* TlCdRhCl6 (thallium cadmium rhodium chloride) (space group P312, trigonal): PET-MAD-S 1.6 (machine-learned potential) (remark: without LO-TO splitting) highest Γ-point phonon frequency 307 cm^-1
* CdZn3SeTe3 (space group Pmm2): PBEsol volume 28 Å³/atom
* GaAlTeSSe (space group P1, triclinic): r²SCAN volume 27 Å³/atom
* TlAsSe2 (space group R3m, rhombohedral), on the lattice of TlAsTe2: HSE06 average nearest-neighbor distance ⟨d_NN⟩ 2.860 Å, average Se-site bond length (3 nearest neighbors) 2.806 Å
* Y6Al2O (yttrium aluminum oxide) (space group Fm-3m, cubic): PBEsol VRH Poisson's ratio 0.242, longitudinal wave speed c_L in a polycrystal 5.110 km s⁻¹, polycrystalline transverse sound velocity 2.979 km s⁻¹, Debye temperature derived from elastic moduli 343.7 K
* intermetallic RuCo8 (space group I4/mmm, tetragonal): PBEsol VRH shear modulus G 117.7 GPa, Hill Young's modulus E_H 299.7 GPa, c11 406.1 GPa, c12 69.49 GPa, c13 177.3 GPa, c33 322.6 GPa
* TiAlSb (titanium aluminum antimonide) (space group P4/nmm, tetragonal), on the lattice of TiGaSb: PBEsol N(E) within ~0.2 eV of E_F 0.803 states/eV per atom, intraband plasma frequency ω_p (isotropic average) 4.356 eV, ω_p (basal plane) 4.766 eV, c-axis Drude plasma frequency 3.389 eV, orientationally averaged ρλ figure of merit 10.92 10⁻¹⁶ Ω m², ab-plane ρ × λ 9.569 10⁻¹⁶ Ω m²
* CdIn4P4Se (space group R3m), +1.2% shear strain between [1-100] and [11-20]: GW (G0W0 from r2SCAN) theoretical direct band gap 1.188 eV
* intermetallic ScIn2Al (space group P4/mmm, tetragonal): PBEsol bulk modulus B_0 73 GPa
* BaMnCoP2 (barium manganese cobalt phosphide) (space group I-4m2, tetragonal): PBEsol+DMFT theoretical bandgap energy 0.0 eV
* ZrNb3Al2C2 (space group P3m1): PBEsol electrical resistivity at 300 K 29 μΩ·cm
* K2GaScO4 (potassium gallium scandium oxide) (space group P2/m, monoclinic): HSE06 volume 13 Å³/atom
* TiCoRuCu (space group F-43m): MACE-MPA-0 (machine-learned potential) E_f -0.1 eV atom⁻¹
* intermetallic YNi4Ga (space group Cmmm, orthorhombic): HISS theoretical bandgap energy 0.0 eV
* Pb3Zn2S2Te3 (space group Cm, monoclinic): r²SCAN E_f -0.5 eV atom⁻¹
* ordered NaZnGe0.5Sn0.5 (space group P-6m2, hexagonal): PBEsol mass density 4.966 g/cm3, average nearest-neighbor distance ⟨d_NN⟩ 2.787 Å, length of lattice vector a 4.556 Å, cell parameter along the c axis 6.847 Å, average Na-site bond length (12 nearest neighbors) 3.139 Å
* CdMg3SeTe3 (space group P3m1): PBEsol frequency of the lowest Γ-point optical mode (negative values denote imaginary frequencies) 25.66 cm^-1, mean electronic dielectric constant ε_∞ 6.117, directionally averaged long-wavelength refractive index 2.473
* intermetallic Sc6Co3In2Ga (space group Cmmm, orthorhombic): PBEsol E_f -0.5 eV atom⁻¹
* TiO2 (space group P3221): PBEsol E_f -3.0 eV atom⁻¹; vs experiment: TiO2 (rutile, P42/mnm): formation enthalpy -944.75 kJ/mol (298.15 K, oxygen combustion calorimetry)
* AgCuAl2Te4 (silver copper aluminum telluride) (space group I-4, tetragonal), +3% biaxial strain in the (100) plane, other dimensions held: optB88-vdW strain energy E_s 15.75 meV/atom, direction-averaged in-plane stress σ_ip (positive for tension) 2.596 GPa
* ordered Cd0.6Mg0.4S0.8Te0.2 (space group R3m, rhombohedral): PBEsol theoretical bandgap energy 0.4 eV
* Fe2Ga2Ge (space group C2/m): r²SCAN (remark: not the ground state) N(E) within ~0.4 eV of E_F 0.536 states/eV per atom, spin polarization near the Fermi level -37.31 %, maximum atom-resolved spin moment 2.365 Bohr magnetons
* Li3YP2 (lithium yttrium phosphide) (space group P-3m1, trigonal): PET-OMAD-S (machine-learned potential) volume 16 Å³/atom
* intermetallic Pd4Au3Al (space group I4/mmm, tetragonal): r2SCAN+SOC E_f -0.4 eV atom⁻¹
* intermetallic SrIrRh (space group Imma, orthorhombic): HSE06 theoretical bandgap energy 0.0 eV
* ordered Mg0.75Hg0.25O (space group Pmmm, orthorhombic): PET-OMAD-S (machine-learned potential) frequency of the lowest Γ-point optical mode (negative values denote imaginary frequencies) -105.6 cm^-1
* YCuAs (yttrium copper arsenide) (space group P6_3/mmc, hexagonal): PBEsol electrical resistivity at 300 K 34 μΩ·cm
* PbLaAuSeTe2 (space group Cmcm, orthorhombic): DSH+SOC theoretical direct band gap 1.101 eV
* intermetallic Zr6Ti4MgAg (space group I4/mmm, tetragonal): PBEsol E_f 0.0 eV atom⁻¹
* SrCa2O3 (strontium calcium oxide) (space group Immm, orthorhombic): PBEsol polycrystalline transverse sound velocity 2.644 km s⁻¹, Debye temperature derived from elastic moduli 355.5 K
* NbS2 (niobium sulfide) (space group R3m, rhombohedral), on the lattice of NbSe2: HSEsol N(E) within ~0.2 eV of E_F 0.896 states/eV per atom, average v_F 2.192 10⁵ m/s
* 2H-TaSe2 (space group P63/mmc), -1.6% uniaxial strain along [1-100]: HSE06+D3(BJ) theoretical bandgap energy 0.0 eV; vs experiment: unstrained TaSe2 (2H, P63/mmc): band gap 0 eV (a metal, no gap)